| formula | symmetry | case | method | remark | result |
|---|---|---|---|---|---|
| cubic Y2O3 | Ia-3 | substitutional N on the O site neighboring substitutional Ca on the Y site, charge -1, spin 1/2, on the Y site with 6 O at a mean 2.28 Å, about C1 symmetry, nucleus: Ca with 5 O at 2.29 to 2.41 Å and 1 N at 2.51 Å, part of the defect, 2.51 Å from the atom with the most spin | DD-PBE0 on HSE06 geometries | - | CQ(⁴³Ca) 2.07 MHz; Voronoi spin population of the atom 0.033 electrons |
| wurtzite GaN | - | substitutional Sc on the Ga site neighboring substitutional Mn on the Ga site, charge +2, spin 1, about Cs symmetry, nucleus: Sc with 4 N at 2.04 to 2.14 Å, part of the defect, 3.18 Å from the atom with the most spin | DD-PBE0 on HSE06 geometries | - | Voronoi spin population of the atom 0.010 electrons |
| 4H-SiC | - | Mo at an interstitial site, 4H polytype, charge +3, spin 3/2, about C3v symmetry, nucleus: Mo with 6 C at 2.11 to 2.32 Å and 6 Si at 2.27 to 2.56 Å, part of the defect and with the most spin | PBEsol on HSE06 geometries | the ground state is unsure | Voronoi spin population of the atom 1.275 electrons |
| free-standing HfO2 slab (parent phase: polar orthorhombic Pca21, orientation: (100), cation layers: 6) | - | polar axis c, with 1 HF taken up on each face per 25 Å² cell | r2SCAN+rVV10 | not checked against measurements; the bare film is only metastable | ΔE_ads per HF vs. the bare slab (exothermic if negative) -2.650 eV |
| reaction Al(C2H5)3* → Al(C2H5)2* + C2H5* on Al/Ni-terminated NiAl(110) precovered with 0.6 iPr-amd per nm² | - | 1.64 nm² cell, iPr-amd: N,N'-diisopropylacetamidinate | harmonic transition-state theory on r2SCAN+rVV10//rev-vdW-DF2 | the same calculation in rev-vdW-DF2 missed its lab check on clean surfaces' barriers; may be too fast, as any rise to the separated fragments isn't counted | log₁₀ of the forward rate constant kf (s⁻¹) at 200 °C 9.8; log₁₀ of the forward rate constant kf (s⁻¹) at 300 °C 10.3; log₁₀ of the forward rate constant kf (s⁻¹) at 400 °C 10.7; log10(reaction probability per collision from the gas) at 300 °C, site blocking by the layer ignored 0.0 |
| a-In–Ga–Zn–O with cation ratio In:Ga:Zn = 2:3:1 | - | O atom (bonded to 1 In and 2 Ga; 3.32 Å from the defect) at an O vacancy with one H 5.5 Å away (charge +1; as H on metal; the missing O was bonded to 1 In and 2 Ga; the metals nearest to the vacant site are Ga at 1.8 Å, Ga at 2.1 Å, In at 2.3 Å, Ga at 2.8 Å and Ga at 3.3 Å) | HSE06 on r2SCAN geometries | such values missed their lab check; a learned potential made the glass | ¹⁷O quadrupole coupling constant (C_Q) 4.90 MHz |
| inward diffusion of F at the Pd(111) surface | - | 1.7 F atoms/nm², from its most stable site on the surface to that 2.15 to 4.3 Å deep | r2SCAN+rVV10 + harmonic transition-state theory on rescaled rev-vdW-DF2 geometries and vibrations | not checked against measurements; the saddle leads to a state with a displaced host atom | common logarithm of the first-order rate constant (s⁻¹) at 200 °C -28.6; common logarithm of the first-order rate constant (s⁻¹) at 300 °C -21.5; common logarithm of the first-order rate constant (s⁻¹) at 400 °C -16.6 |
| reaction AlH3(N(CH3)3)* → AlH3* + N(CH3)3* on Al/Co-terminated CoAl(110) precovered with 14.3 Al per nm² | - | 0.91 nm² cell | RPBE//rev-vdW-DF2 | the clean surface was searched harder than the layer | difference in gas-referenced transition-state energy between the covered and clean surfaces (covered − clean) 1.50 eV |